First-principles data

Compound; Symmetry; System; Theory; Remark; Result
ordered Cd0.5Zn0.5Se0.75Te0.25; R3m; (11-20)-oriented surface, 10.5 Å thick layer; vdW-DF3-opt2; doubtful: it includes the strain energy of another functional's geometry; surface energy per unit area 0.39 J/m2
demicheleite-(Br) (BiSBr); -; selenium-for-bromine substitution (SeBr), sublattice concentration 1/8; r2SCAN+rVV10; -; "cell spin magnetic moment 1 μ_B; largest local spin magnetic moment μ_spin 0.485 μ_B"
Cl6 Cr1 Na1 Tl2; P-3m1; (11-20)-oriented surface, 6.9 Å thick layer; HSE06 hybrid DFT; -; "mean nearest-neighbor separation 2.543 angstrom; extent of the slab's atomic coordinates along the surface normal 6.493 angstrom; smallest interatomic separation 2.329 angstrom"
Cu1 Ga1 Zr4; P4/mcc; -; r2SCAN meta-GGA; -; formation energy per atom -0.31 eV/atom
C1 Ge2; P21; neutral germanium monovacancy (VGe) (next to 2 C), 24-atom supercell; r2SCAN meta-GGA; doubtful: the result may have an error that comes from the set-up or the analysis; avg. 1NN radial relaxation around the defect (+ outward, − inward) 0.307 angstrom
La1 Ni1 O3; R-3c; -; AM05; -; total magnetic moment per atom 0.00 μ_B/atom
Al; I4/mmm; -; AM05; -; "electronic DOS in a window of about ±0.2 eV centered on the Fermi energy 0.404 states/eV per atom; average Fermi velocity 14.58 10⁵ m/s"
Al5 Ni3 Pt2; P4/mmm; neutral platinum-on-aluminum antisite (PtAl) (site 3 of 3), pure-element reservoirs, 40-atom supercell; r2SCAN meta-GGA; -; formation energy E_f 0.56 eV
Ge8 Sc1 Y3; C222; -; GGA-PBEsol; -; "electronic DOS in a window of about ±0.4 eV centered on the Fermi energy 0.374 states/eV per atom; mixing enthalpy with respect to I41/amd YGe2 and I41/amd ScGe2 11.77 meV atom⁻¹"
Hf2 In1 Pd3; P-3m1; (10-10)-oriented surface, 8.0 Å thick layer; HSE06 hybrid DFT; doubtful: it includes the strain energy of another functional's geometry; surface energy per unit area 1.59 J/m2
ordered ZnSe0.5Te0.375S0.125; R3m; -; SevenNet-0+D3(BJ) (machine-learned potential); -; bulk modulus 59 GPa
YMnVSi2; I-4m2; -; r2SCAN meta-GGA; doubtful; bulk modulus 101 GPa
Co1 Fe4 Ni1 Pd2; I4/mmm; -; DFT-LDA; -; total magnetic moment per atom 1.67 μ_B/atom
PtPdCu6; P4/mmm; neutral Cu-on-Pd antisite, 32-atom cell, from the pure elements; GGA-PBEsol; -; formation energy E_f 0.35 eV
ordered Mg0.5Zn0.5GaAlO4; Imm2; neutral oxygen monovacancy (VO) (next to 2 Al, 1 Ga and 1 Mg), pure-element reservoirs, 28-atom supercell; SevenNet-0+D3(BJ) (machine-learned potential); -; formation energy E_f 7.01 eV
KNbO3; P4mm; F substituting for O (next to 2 Nb), 1 in 24; r2SCAN+D3(BJ)-ATM; doubtful; substitution energy E_sub -0.94 eV